Calculations on Cu1 Mg28 Mn1 O32 [P4/mmm] with r²SCAN+U yield a bulk modulus of 158 GPa. Calculations on C31 Si33 [P4̄3m] with r²SCAN yield a bulk modulus of 219 GPa. Calculations on Al2SnO5 [Cmcm] with r²SCAN yield a bulk modulus of 187 GPa. Calculations on Co4 Cs1 Cu3 Ge2 O12 [P321] with r²SCAN+U yield a bulk modulus of 97 GPa. With r²SCAN+rVV10, we obtain for Ba1 Sn3 [P6₃/mmc] a bulk modulus of 35 GPa. Calculations on Co2 Ni3 [P4₁32] with r²SCAN yield a bulk modulus of 212 GPa. Calculations on CsLa2AgSe4 [R3m] with r²SCAN+rVV10 yield a bulk modulus of 42 GPa. Calculations on MnFeCo4AlSi [P4/mmm] with r²SCAN yield a bulk modulus of 221 GPa.